First-principles data

Task: estimate the RPBE result for SrLiSn (space group P6_3/mmc, hexagonal).
Answer: DOS within ~0.4 eV of EF 0.215 states/eV per atom

Q: What does LDA give for monoclinic GaAlO3?
A: The shortest interatomic contact is 1.820 Å.

Q: What does PBE+D3(BJ) give for a (11-20)-oriented CuPt-type In0.5Al0.5P surface (8.0 Å thin film) (remark: doubtful: it includes the strain energy of another functional's geometry)?
A: The surface energy is 0.94 J/m2.

Q: What does PET-OMat-S (machine-learned potential) give for the (0001) surface of La3Sc (space group P63/mmc) (14.2 Å film)?
A: The surface energy is 0.64 J/m2.

Q: What does r2SCAN+D4 give for a neutral vacancy on the P sublattice (site 3 of 5) in In3Ga4P5As2 (space group Cm, monoclinic) (28 atoms per supercell, pure elements as reference)?
A: The defect formation enthalpy ΔHf is 2.99 eV.

Task: estimate the GLLB-SC result for SnGeS2Se2 (space group C2) (remark: doubtful).
Answer: hole effective mass (harmonic mean over directions) 0.590 m_0

Q: What does PET-OMAD-S (machine-learned potential) give for WGeSi (space group C2/m)?
A: The incompressibility is 201 GPa.

Q: What does HSE06@PBE give for a (010)-oriented MgPbS2 surface (space group Pmmn, orthorhombic) (11.4 Å thin film)?
A: The ionization energy is 4.99 eV.

Experiment gives CuGaSe2 (I-42d) an electron affinity of 4 eV.
Task: estimate the r2SCAN result for the (110) surface of chalcopyrite CuGaSe2 (space group I-42d) (7.9 Å film).
Answer: electron affinity χ 3.90 eV

Q: What does LDA give for the (11-20) surface of R8 Ge (space group R-3) (17.5 Å film, hydrogen-capped) (remark: doubtful: it includes the strain energy of another functional's geometry)?
A: The E_surf with the bulk solid and H2 molecules as reference states is 0.335 J/m2.

Experimentally, bulk ZnTe (sphalerite, F-43m) has a band gap of 2.2 eV.
Q: What does HSE06@PBE give for the (10-10) surface of ZnTe (space group P6422) (6.2 Å film)?
A: The calculated energy band gap is 1.55 eV.

Q: What does PBEsol give for Y substituting for Ca in CaMgSi (space group Pnma) (1 in 8) (remark: doubtful)?
A: The substitution energy E_sub is -0.21 eV.

Task: estimate the LDA result for a (110)-oriented Li2AgPd surface (space group Fm-3m, cubic) (8.4 Å thin film).
Answer: ⟨dNN⟩ 2.561 Å, height difference between the highest and lowest nuclei in the film 7.089 Å and shortest interatomic contact 2.515 Å

Task: estimate the r2SCAN result for a Ga dopant on a Mn site in manganese metagermanate ilmenite (1/8 substitution) (remark: doubtful: the moment doesn't fit the electron count, so bands are partly filled on this k-mesh).
Answer: total spin magnetic moment of the cell 4.519 μ_B and largest on-site spin moment 4.512 μ_B

Q: What does PBE give for the (010) surface of SnGeSi (space group Cm) (8.4 Å film, hydrogen-capped)?
A: The ionization energy is 4.64 eV.

Q: What does PBEsol give for a P dopant on an O site (site 1 of 3) in MoSn3O8 (space group Cmmm, orthorhombic) (3.12% P doping)?
A: The DOS within ~0.4 eV of EF is 0.241 states/eV per atom, the spin polarization near EF is 40.14 %, the total spin magnetic moment of the cell is 4.52 μ_B and the largest on-site spin moment is 0.666 μ_B.

Q: What does WC give for an As dopant on a Te site in a sheet of HfSeTe (14.3% As doping)?
A: The DOS within ~0.4 eV of EF is 0.185 states/eV per atom.

When PtSi (Pnma) is measured, the work function is 4.97 eV.
Task: estimate the LDA result for the (010) surface of orthorhombic PtSi (space group Pnma) (3.6 Å film).
Answer: vacuum work function 5.18 eV

Task: estimate the PW91 result for a neutral vacancy on the Sn sublattice (site 2 of 3) in ordered Sn0.75Ge0.25O2 (space group Pmmm, orthorhombic) (24-atom host supercell).
Answer: total spin magnetic moment of the cell 3.929 μ_B and largest on-site spin moment 0.588 μ_B

Task: estimate the PBE result for a (10-10)-oriented PdNiSi surface (space group P-62m, hexagonal) (10.6 Å thin film).
Answer: surface energy 1.71 J/m2

Q: What does PBEsol+D3(BJ) give for a sheet of In2TeSe (space group Pmn21) (2 layers)?
A: The electron affinity χ is 4.43 eV.

Q: What does HSE06@PBE give for a (100)-oriented ordered Ga0.5Al0.5N surface (space group Pmn2_1, orthorhombic) (7.9 Å thin film)?
A: The calculated lowest direct band-gap energy E_dir is 3.341 eV.

Task: estimate the PBE result for a (0001)-oriented corundum-type indium oxide surface (9.7 Å thin film) (remark: doubtful: it includes the strain energy of another functional's geometry).
Answer: surface energy 1.26 J/m2

Task: estimate the AM05 result for Be4NiSi (space group F-43m, cubic) (remark: doubtful).
Answer: DOS within ~0.4 eV of EF 0.256 states/eV per atom

Task: estimate the MACE-MPA-0 (machine-learned potential) result for ordered NaBr0.75Cl0.25 (space group Pm-3m, cubic).
Answer: Voigt–Reuss–Hill shear modulus 12.20 GPa, Young's modulus (Voigt–Reuss–Hill average) 30.40 GPa, mixing enthalpy with respect to Fm-3m NaCl and Fm-3m NaBr 6.377 meV atom⁻¹, Poisson's ratio (Voigt–Reuss–Hill average) 0.246, polycrystalline P-wave velocity 3.557 km s⁻¹ and transverse sound velocity vt of the polycrystalline aggregate 2.064 km s⁻¹

Task: estimate the LDA result for a Hg dopant on an Al site (site 2 of 5) in GaAl5N5P (space group P3m1, trigonal) (1/15 substitution).
Answer: DOS within ~0.4 eV of EF 0.029 states/eV per atom

Task: estimate the PBEsol result for a neutral As vacancy (site 4 of 5) in Al6PAs5 (space group P3m1) (48-atom cell) (remark: doubtful: the moment doesn't fit the electron count, so bands are partly filled on this k-mesh).
Answer: total spin magnetic moment of the cell 0.778 μ_B and largest on-site spin moment 0.043 μ_B

Q: What does LDA give for an O dopant on a N site in Ca2InN (space group P2_1/m, monoclinic) (1/8 substitution)?
A: The DOS within ~0.4 eV of EF is 0.243 states/eV per atom.

Task: estimate the r2SCAN result for a (110)-oriented LiIn surface (space group Pm-3m, cubic) (4.7 Å thin film).
Answer: DOS within ~0.2 eV of EF 0.305 states/eV per atom

Q: What does PET-OMAD-S (machine-learned potential) give for an Y dopant on a Lu site in rock salt lutetium monoselenide (1/16 substitution)?
A: The substitution energy E_sub is -0.56 eV.

Q: What does BLYP give for the (11-20) surface of MgRuN2 (space group R3m) (9.8 Å film)?
A: The electron affinity χ is 3.53 eV.

Q: What does HSE06@PBE give for SnPbSi3Ge5 (space group P1, triclinic)?
A: The calculated energy band gap is 0.71 eV.